{"compound": "NiTe", "space_group": "#160", "system": "two-dimensional crystal, layer count 2", "method": "r2SCAN+D3(BJ)", "density of states within about 0.2 eV of the Fermi level [states/eV per atom]": 0.724}
{"compound": "Ba3TcO6", "space_group": "#12", "method": "r2SCAN", "density of states within about 0.2 eV of the Fermi level [states/eV per atom]": 0.680}
{"compound": "ZrRh5Al4", "system": "thin (101)-oriented layer, ≈9-Å-thick layer with the outermost Al substituted by Ga, indices in the ordered crystal's lattice basis", "method": "r2SCAN", "density of states within about 0.2 eV of the Fermi level [states/eV per atom]": 0.405}
{"compound": "TiV5", "system": "thin (110)-oriented layer, ~14 Å thick ({211} of the parent cubic lattice), outermost V replaced by Nb", "method": "PBEsol", "density of states within about 0.2 eV of the Fermi level [states/eV per atom]": 1.452}
{"compound": "Sn2Si5C", "space_group": "#8", "system": "(010)-oriented surface, 5.8 Å thick", "method": "r2SCAN", "density of states within about 0.2 eV of the Fermi level [states/eV per atom]": 0.231}
{"compound": "Mg2IrZn2", "space_group": "C2/c", "method": "r2SCAN+D3(BJ)", "density of states within about 0.2 eV of the Fermi level [states/eV per atom]": 0.350}
{"compound": "bcc Fe", "system": "(110)-oriented surface, 7.9 Å thick", "method": "PBEsol", "density of states within about 0.2 eV of the Fermi level [states/eV per atom]": 1.236, "spin polarisation near the Fermi level [%]": 21.96, "largest spin moment on one atom [μB]": 2.417, "magnetocrystalline anisotropy (positive for an easy axis) [meV/atom]": 0.134, "magnetocrystalline anisotropy per area of the film (positive for an easy axis) [mJ/m²]": 1.572, "orbital moment of the most magnetic element [μB]": 0.046}
{"compound": "Au4Ag3Sn2", "space_group": "#12", "method": "HSE06", "density of states within about 0.2 eV of the Fermi level [states/eV per atom]": 0.203}
{"compound": "BaPdGe", "space_group": "#198", "system": "(001)-oriented surface, 13.5 Å thick", "method": "rev-vdW-DF2", "density of states within about 0.2 eV of the Fermi level [states/eV per atom]": 0.526}
{"compound": "ZrTa2C3", "space_group": "#15", "system": "(010)-oriented surface, 9.6 Å thick", "method": "r2SCAN+rVV10+SOC", "density of states within about 0.2 eV of the Fermi level [states/eV per atom]": 0.342}
{"compound": "zircon-type YCrO4", "system": "(110)-oriented surface, 10.0 Å thick", "method": "GAM", "density of states within about 0.2 eV of the Fermi level [states/eV per atom]": 0.601, "spin polarisation near the Fermi level [%]": 99.99, "largest spin moment on one atom [μB]": 1.488}
{"compound": "ordered Hf0.5Zr0.5TaSi", "system": "thin (100)-oriented layer, film thickness ~8 Å", "method": "vdW-DF-cx", "density of states within about 0.2 eV of the Fermi level [states/eV per atom]": 1.013}
{"compound": "V6Au", "system": "thin (10-10)-oriented layer, ~10 Å thick ({541} of the parent cubic lattice), outermost V replaced by Nb", "method": "BEEF-vdW", "density of states within about 0.2 eV of the Fermi level [states/eV per atom]": 1.108}
{"compound": "TiTaZnC", "system": "thin (11-20)-oriented layer, ≈9-Å-thick layer with the outermost Ti substituted by Al, indices in the ordered crystal's lattice basis", "method": "HSE12s+SOC", "density of states within about 0.2 eV of the Fermi level [states/eV per atom]": 0.364}
{"compound": "Pt4Ni5", "space_group": "#139", "system": "(100)-oriented surface, 3.9 Å thick", "method": "HSE06", "remark": "doubtful: the cells may be in different spin or electronic states, so their differences needn't come from the stated change", "density of states within about 0.2 eV of the Fermi level [states/eV per atom]": 0.300, "spin polarisation near the Fermi level [%]": -13.83, "largest spin moment on one atom [μB]": 1.297}
{"compound": "LaSc5Zn4", "system": "(101) film, about 10 Å thick (on the ordered crystal's own axes), with Hf for the outermost Sc", "method": "rev-vdW-DF2", "density of states within about 0.2 eV of the Fermi level [states/eV per atom]": 1.266}
{"compound": "Sr3Cu2In4", "space_group": "#12", "system": "(110)-oriented surface, 8.6 Å thick", "method": "PBEsol", "remark": "doubtful: the cells may differ in a second way, such as a distortion that only some of them made, so their differences needn't come from the stated change", "density of states within about 0.2 eV of the Fermi level [states/eV per atom]": 0.778}
{"compound": "Sc2TiZn3", "space_group": "#123", "system": "(110)-oriented surface, 4.6 Å thick", "method": "PBEsol", "density of states within about 0.2 eV of the Fermi level [states/eV per atom]": 1.387}
{"compound": "TaNb2W2Mo", "system": "thin (100)-oriented layer, ≈10-Å-thick layer with the outermost Mo substituted by Co, indices in the ordered crystal's lattice basis", "method": "EV93", "density of states within about 0.2 eV of the Fermi level [states/eV per atom]": 1.002, "spin polarisation near the Fermi level [%]": -10.33, "largest spin moment on one atom [μB]": 1.374}
{"compound": "Sc4IrCoNi2", "space_group": "#166", "system": "(11-20)-oriented surface, 6.6 Å thick", "method": "r2SCAN", "density of states within about 0.2 eV of the Fermi level [states/eV per atom]": 0.714}
{"compound": "HfCo2Al5", "space_group": "#139", "method": "r2SCAN", "density of states within about 0.2 eV of the Fermi level [states/eV per atom]": 0.409}
{"compound": "NbSi", "space_group": "P213", "system": "(001) surface, 7.5 Å film", "method": "optB88-vdW", "density of states within about 0.2 eV of the Fermi level [states/eV per atom]": 0.610}
{"compound": "Ba4Mg3Ag", "space_group": "P4/mmm", "system": "(110) surface, 5.9 Å film", "method": "HISS", "density of states within about 0.2 eV of the Fermi level [states/eV per atom]": 0.856}
{"compound": "TaVGe", "space_group": "#62", "system": "(010)-oriented surface, 6.8 Å thick", "method": "PBEsol", "density of states within about 0.2 eV of the Fermi level [states/eV per atom]": 0.716}